Computed values

derived from the RPA on the spins' coupling (on r2SCAN+U's orbitals) predicts that BaSm2NiO5 in Immm has a lead of the best antiparallel order over parallel spins by the RPA of 54 meV per magnetic atom.